Formula & Space group & System & Method & Remark & Result \\
\hline
B$_3$Al$_5$As$_3$P$_5$ & R3m, #160 & - & r2SCAN meta-GGA & - & ΔH$_f$ -0.31 eV/atom \\
PbClI & Pnma, #62 & - & rev-vdW-DF2 & doubtful: two programs disagree under rev-vdW-DF2 & volume 30.1 Å^3/atom \\
HgZn$_4$S$_2$Te$_3$ & Cm, #8 & (001)-plane biaxial strain: -0.75% & r2SCAN meta-GGA & - & volume 25.7 Å^3/atom \\
O2PbS2SrZn2 & P3m1, No. 156 & uniaxial [11-20] strain of -2.4% & DD-r2SCANH & - & calculated minimum direct band gap 3.743 eV; median optical transition energy 7.531 eV \\